Computed values

Compound  Functional  Logarithmic volume derivative of the magnetic moment  Inverse volume compressibility [GPa]
pyrochlore cerium zirconate  r2SCAN+U  0.07  170